{"formula": "amorphous SiO2 with 4.1 OH per 100 Å² of surface", "case": "H2 adsorbed on a full inhibitor layer of 1,2,4-triazole (bound by triazole + OH* → C2H2N3* + H2O; 3.4 per nm²), lateral cell area: 1.45 nm²", "xc": "transition-state theory on rev-vdW-DF2//r²SCAN+rVV10", "remark": "r2SCAN+rVV10 missed its lab check on layers' densities and losses; one patch of a glass that a learned potential made; the slab has a lower form", "lg(k_des/s⁻¹), molecular desorption, T = 150 °C": 12.8, "lg(k_des/s⁻¹), molecular desorption, T = 250 °C": 12.9, "lg(k_des/s⁻¹), molecular desorption, T = 350 °C": 13.0, "lg(k_des/s⁻¹), molecular desorption, T = 450 °C": 13.0}
{"formula": "clean tungsten (110) surface", "case": "HfI4 adsorbed on a full inhibitor layer of 3-hexyne (bound by hexyne → C6H9* + ½ H2; 3.4 per nm²), lateral cell area: 1.48 nm²", "xc": "transition-state theory on rev-vdW-DF2//r²SCAN+rVV10", "remark": "not checked against measurements; with estimated vibrations", "lg(k_des/s⁻¹), molecular desorption, T = 150 °C": 12.9}